| Formula | Case | Method | Remark | Result |
|---|---|---|---|---|
| clean W(100) surface | one impact of a neutral 8 eV He atom, incident along the normal, on a line that passes 1.08 Å from W at the top and 1.44 Å from W 1.5 Å below the top, slab at 0 K, depths below the host's highest atom, negative above it | r2SCAN molecular dynamics | one trajectory, not a mean | distance from the projectile to its nearest atom (at 0.7 fs) 3.49 Å; distance from the projectile to its nearest atom (at 4 fs) 2.88 Å; distance from the projectile to its nearest atom (at 7.3 fs) 2.29 Å; distance from the projectile to its nearest atom (at 10.7 fs) 1.75 Å; distance from the projectile to its nearest atom (at 14.7 fs) 1.40 Å; distance from the projectile to its nearest atom (at 19.2 fs) 1.78 Å |
| bare Pt(111) | one impact of a neutral 6.8 eV Xe atom, incident at 45° from the normal, on a line that passes 1.71 Å from Pt at the top and 0.47 Å from Pt at the top, slab at 0 K, depths below the host's highest atom, negative above it | r2SCAN molecular dynamics | one trajectory, not a mean | distance from the projectile to its nearest atom (at 1.3 fs) 4.46 Å; distance from the projectile to its nearest atom (at 24 fs) 3.99 Å; distance from the projectile to its nearest atom (at 44.4 fs) 3.64 Å; distance from the projectile to its nearest atom (at 64.9 fs) 3.15 Å; distance from the projectile to its nearest atom (at 85.6 fs) 2.63 Å; distance from the projectile to its nearest atom (at 107.8 fs) 2.26 Å |
| bare Si(100), with buckled dimers (p(2×2)) | one impact of a neutral 5 eV H atom, incident along the normal, on a line that passes 1.79 Å from Si at the top and 0.84 Å from Si 1.4 Å below the top, slab at 0 K, depths below the host's highest atom, negative above it | r2SCAN molecular dynamics | one trajectory, not a mean | distance from the projectile to its nearest atom (at 0.3 fs) 3.08 Å; distance from the projectile to its nearest atom (at 2.3 fs) 2.59 Å; distance from the projectile to its nearest atom (at 4.2 fs) 2.15 Å; distance from the projectile to its nearest atom (at 6.1 fs) 1.77 Å; distance from the projectile to its nearest atom (at 7.9 fs) 1.49 Å; distance from the projectile to its nearest atom (at 9.8 fs) 1.30 Å |
| clean m-HfO₂(1̄11) | one impact of a neutral 50 eV Ar atom, incident along the normal, aimed at a point 0.1 Å from the highest Hf atom, on a line that passes 1.69 Å from O at the top and 0.10 Å from Hf 0.9 Å below the top, slab at 0 K, depths below the host's highest atom, negative above it | r2SCAN molecular dynamics | the pseudopotentials make the closest collision's repulsion too high; one trajectory, not a mean | distance from the projectile to its nearest atom (at 0.8 fs) 3.90 Å; distance from the projectile to its nearest atom (at 5 fs) 3.33 Å; distance from the projectile to its nearest atom (at 9.2 fs) 2.79 Å; distance from the projectile to its nearest atom (at 13.4 fs) 2.32 Å; distance from the projectile to its nearest atom (at 17.7 fs) 1.83 Å; distance from the projectile to its nearest atom (at 22.8 fs) 1.37 Å |
| graphite (0001) substrate | one impact of a neutral 5 eV Ar atom, incident at 45° from the normal, on a line that passes 1.26 Å from C at the top and 0.43 Å from C at the top, slab at 0 K, depths below the host's highest atom, negative above it | r2SCAN molecular dynamics | one trajectory, not a mean | distance from the projectile to its nearest atom (at 98.8 fs) 3.06 Å; distance from the projectile to its nearest atom (at 117 fs) 3.30 Å; distance from the projectile to its nearest atom (at 135.2 fs) 3.54 Å; distance from the projectile to its nearest atom (at 153.3 fs) 3.68 Å |
| rearranged form of amorphous SiO2 with F | one impact of a neutral 25 eV Ar atom, incident along the normal, on a line that passes 0.56 Å from F 1.4 Å below the top and 0.92 Å from Si 2.3 Å below the top, slab at 0 K, depths below the host's highest atom, negative above it | r2SCAN molecular dynamics | one trajectory, not a mean; a learned potential made the glass | distance from the projectile to its nearest atom (at 67.3 fs) 2.56 Å; distance from the projectile to its nearest atom (at 164.5 fs) 3.11 Å; distance from the projectile to its nearest atom (at 271 fs) 3.06 Å; distance from the projectile to its nearest atom (at 379.7 fs) 3.31 Å; distance from the projectile to its nearest atom (at 487.6 fs) 3.46 Å |
| clean Cu(111) surface | one impact of a neutral 25 eV Ar atom, incident along the normal, aimed at a point 0.1 Å from the highest Cu atom, on a line that passes 0.10 Å from Cu at the top and 1.36 Å from Cu 2.1 Å below the top, slab at 0 K, depths below the host's highest atom, negative above it | r2SCAN molecular dynamics | one trajectory, not a mean | distance from the projectile to its nearest atom (at 1.2 fs) 3.97 Å; distance from the projectile to its nearest atom (at 7.1 fs) 3.32 Å; distance from the projectile to its nearest atom (at 13 fs) 2.68 Å; distance from the projectile to its nearest atom (at 19 fs) 2.03 Å; distance from the projectile to its nearest atom (at 25.6 fs) 1.44 Å; distance from the projectile to its nearest atom (at 27.1 fs) 1.39 Å |